Computed values

When CSi4 in Imm2 is calculated with DFT (LDA), the density of electronic states g(E) within roughly 0.2 eV on either side of the Fermi level is 0.054 states/eV per atom.

When NbPd in Pmma is calculated with DFT-r2SCAN, the density of electronic states g(E) within roughly 0.2 eV on either side of the Fermi level is 0.922 states/eV per atom, the mean Fermi speed is 3.981 10⁵ m/s, the Drude plasma energy ħω_p averaged over directions is 5.652 eV and the ⟨ρλ⟩ (orientational average) is 8.300 10⁻¹⁶ Ω m².

When La2PdSi3 in Pmm2 (+3% biaxial strain in the (001) plane, other dimensions held) is calculated with r2SCAN+SOC, the density of electronic states g(E) within roughly 0.2 eV on either side of the Fermi level is 0.406 states/eV per atom.

When Co2AuSi2 in P4/mbm is calculated with SCAN+rVV10, the density of electronic states g(E) within roughly 0.2 eV on either side of the Fermi level is 0.315 states/eV per atom.

We ran optB88-vdW on TiWO5 in Amm2 and found that its density of electronic states g(E) within roughly 0.2 eV on either side of the Fermi level is 0.112 states/eV per atom.

We ran LDA (VWN) on delta-Pd2Al3 in P-3m1 and found that its density of electronic states g(E) within roughly 0.2 eV on either side of the Fermi level is 0.235 states/eV per atom.

When Au2InPdSb2 in R3m is calculated with DFT (LDA), the density of electronic states g(E) within roughly 0.2 eV on either side of the Fermi level is 0.488 states/eV per atom.

When Ta2HfMoP4 in P3m1 (on the lattice of Ta2NbMoP4) is calculated with DFT-HSE06, the density of electronic states g(E) within roughly 0.2 eV on either side of the Fermi level is 0.194 states/eV per atom.

We ran DFT-r2SCAN on Ga2AlP2As in P-3m1 and found that its density of electronic states g(E) within roughly 0.2 eV on either side of the Fermi level is 0.390 states/eV per atom.

When Ru3As2 in P-3m1 is calculated with DFT-HSE06, the density of electronic states g(E) within roughly 0.2 eV on either side of the Fermi level is 0.359 states/eV per atom.

When MgPt2In in Fm-3m is calculated with DFT-r2SCAN, the density of electronic states g(E) within roughly 0.2 eV on either side of the Fermi level is 0.374 states/eV per atom and the mean Fermi speed is 9.566 10⁵ m/s.

When ZrNi2Sn in P63/mmc (with the lattice vectors of ZrNi2Al) is calculated with WC, the density of electronic states g(E) within roughly 0.2 eV on either side of the Fermi level is 0.711 states/eV per atom.

We ran DFT-PBEsol on CaRu2Sb2 in I4/mmm (with the lattice vectors of LaRu2Sb2) and found that its density of electronic states g(E) within roughly 0.2 eV on either side of the Fermi level is 0.365 states/eV per atom, its Drude plasma energy ħω_p averaged over directions is 3.556 eV, its bare in-plane plasma frequency ωp,ab is 3.130 eV, its c-axis unscreened plasma energy is 4.282 eV, its ⟨ρλ⟩ (orientational average) is 21.55 10⁻¹⁶ Ω m² and its basal-plane resistivity scaling figure of merit (ρ0λ) is 26.49 10⁻¹⁶ Ω m².

When Nb3HfCN3 in I4mm is calculated with DFT-HSE06, the density of electronic states g(E) within roughly 0.2 eV on either side of the Fermi level is 0.386 states/eV per atom.

When Li2PtIn in F-43m is calculated with rSCAN, the density of electronic states g(E) within roughly 0.2 eV on either side of the Fermi level is 0.340 states/eV per atom and the mean Fermi speed is 9.228 10⁵ m/s.

When Ni2CuSi in I4/mmm is calculated with vdW-DF-cx, the density of electronic states g(E) within roughly 0.2 eV on either side of the Fermi level is 0.526 states/eV per atom and the mean Fermi speed is 5.086 10⁵ m/s.